Computed values

- La₄Mg intermetallic [No. 139]: DFT-r2SCAN slope of ln(magnetic moment) vs. ln(volume) 1.38, modulus of hydrostatic compression 26.9 GPa
- Li₂SrThCl₈ (lithium strontium thorium chloride) [No. 10]: r2SCAN+rVV10 minimum Li–Cl interatomic distance 2.38 Å, minimum Th–Cl interatomic distance 2.64 Å, minimum Sr–Cl interatomic distance 2.80 Å
- KCu4(PO4)3 [P-1]: r2SCAN+U 2p orbital population per O atom (occupied states) 5.1, mean energy of the filled oxygen 2p states measured from the valence band edge -3.13 eV
- Sc3IrZn8 [R3m]: DFT-r2SCAN plasma energy 2.36 eV, RMS Fermi velocity 3.01 ×10⁵ m/s, electrical resistivity times electron MFP 28.0 ×10⁻¹⁶ Ω m², minimum plasma energy ħω_p 1.41 eV, ωp,max 2.71 eV, figure of merit ρλ along the optimal transport axis 21.2 ×10⁻¹⁶ Ω m²